Calculated properties

Calculations on ZrV2O7 in Pa-3 with r2SCAN+U with independent particles and r2SCAN+U's gap, where absorption reaches 1 per μm (remark: by direct transitions alone, 0.14 eV above the indirect gap) yield an absorption onset (α = 1 μm⁻¹) of 3.15 eV. With r²SCAN, we obtain for Y2ZrO5 in P21/c a density of 5.40 g/cm³, an energy above the convex hull of competing phases of 53 meV/atom and a crystal binding energy relative to isolated atoms of 7.31 eV per atom. With r2SCAN+U, we obtain for GaTiF6 in P-1 (remark: the magnetic order is undecided) a net spin moment of 0.12 μB/atom. Calculations on praseodymium vanadate in P2₁/c with DD-r2SCANH (remark: 4f levels left out) yield a minimum direct energy gap less the fundamental gap with the dielectric-dependent hybrid DD-r²SCANH of 0.09 eV. With HSE06, we obtain for In₄O₈Sn in C2/m a net spin moment of 0.00 μB/atom. Calculations on the (10-1) surface of Sc3AsTe2 in C2/m with PBEsol yield a surface energy of 0.54 J/m2. With HSE06, we obtain for InAlSb2 in P-4m2 a theoretical energy band gap of 1.27 eV. With G0W0@r2SCAN, we obtain for Zr3SnO8 in P1 (start: r²SCAN, carriers: holes) a G₀W₀ quasiparticle hole mass in the direction of smallest mass of 1.53 m₀, a m_h* (G0W0, heaviest direction) of 15.15 m₀, an assured G0W0 hole DOS effective mass of 4.80 m₀, a G₀W₀ valence-band complexity factor of 2.6 and an assured Fermi surface complexity factor for holes from G0W0 of 2.6. With r2SCAN+rVV10 with independent particles and HSE06's gap, where absorption reaches 1 per μm, we obtain for Cu₂GeMgSe₄ in I4̄2m an absorption onset (α = 1 μm⁻¹) of 1.29 eV. With r2SCAN, with independent particles, we obtain for Mg2TiO2(BO3) in Pbam (gap: own, wavelength: 193, period: 100, width: 30, height: 150) a Re(ñ) of the film at 193 nm of 2.16 and an imaginary part of the film's refractive index at 193 nm of 0.37. With r2SCAN+rVV10, we obtain for Ba₂Li₂S₅Th in C2/m a formation energy per atom of -2.17 eV per atom. Calculations on Ga₃Tb in P6₃/mmc with r²SCAN yield a bulk modulus K of 79 GPa. With linear response in r2SCAN, we obtain for CsHg₄Sr in P6/mmm an electron-phonon coupling constant λ of 0.61. Calculations on the (010) surface of Ho4BS3 in Cmmm with r²SCAN yield a surface energy of 0.90 J/m2. Calculations on B11 AgZr with r²SCAN yield a lowest principal value of ρ_e-ph at 300 K from r2SCAN with any correction for spin-orbit interaction of 15.29 μΩ-cm. With Boltzmann equation in r2SCAN, we obtain for CaGaP in Pnma a Wigner coherence term as a fraction of the total lattice thermal conductivity at 300 K (r2SCAN, Boltzmann transport) of 5.31 % and a mean fractional phonon linewidth ⟨Γ/ω⟩ at T = 300 K from r²SCAN of 2.2 %. With r²SCAN, we obtain for Mo₃NP₂Zr₃ in P6̄2m a net spin moment of 0.00 μB/atom. With HSE06, intrinsic part, bands filled at 300 K, we obtain for ScTe₃ in Cmcm a HSE06 SHC of 105 ħ/e S/cm and a SHC for spin along the spin-current direction (HSE06) of 107 ħ/e S/cm. Calculations on O₈Ta₂Zn₃ in C2/c with r²SCAN yield an electronic contribution to the dielectric constant of 4.16, a wavenumber of the lowest optical phonon at the Γ point of 68 1/cm, a highest Γ-point phonon frequency including LO–TO splitting of 823 1/cm, a wavenumber of the lowest infrared-active vibration of 143 1/cm and a Δn(0) of 0.96. Calculations on Br₃InSn in R3c with HSE06 yield an electron complexity factor (HSE06) of 4.5, a minimum eigenvalue of the electron effective mass tensor at the HSE06 level of 0.88 m₀, a m_e* (HSE06, heaviest direction) of 1.04 m₀, a minimum vertical separation between the two lowest conduction bands near the CBM (HSE06) of 0.10 eV, an assured electron Fermi-surface complexity factor N_v*K* at the HSE06 level of 4.5 and an assured electron density-of-states effective mass (HSE06) of 2.50 m₀. With r2SCAN+rVV10, we obtain for LiSn2Te3 in P-3m1 a minimum principal-axis plasma energy ħω_p,min of 3.20 eV, a second-highest principal plasma energy divided by the highest of 1, a solar absorptance of a flat surface of 52 %, a daylight transmittance at a film thickness of 10 nm of 17 %, a quasi-static Q_LSPR (−ε_1/ε_2) at 1064 nm of 0.00 and a power reflection coefficient at 1064 nm of 35 %. With r²SCAN, we obtain for a (111) slab of CuGeNb in P4/nmm a work function of 4.72 eV. With r²SCAN, we obtain for Ba3RuO7 in P4/mbm a theoretical energy band gap of 0.00 eV. With r2SCAN, at 300 K with vibrations, we obtain for AlCuS₄Zn₂ in I4̄ a V(300 K) from r2SCAN with phonon contributions of 19.13 A^3/atom.